* Ca2FePtO6 (R-3): DFT (r2SCAN) net magnetic moment μ 0.40 μ_B/atom
* Sc3HfCo4 (Pmmm), (001)-plane biaxial strain: +1.5%: BEEF-vdW net magnetic moment μ 0.18 μ_B/atom
* C20H16Br4FeS8Se8 (P-1): r²SCAN+D3(BJ) net magnetic moment μ 0.08 μ_B/atom
* EuFCl (P4/nmm), +2% uniaxial strain along [001]: PBEsol+D3(BJ) net magnetic moment μ 2.33 μ_B/atom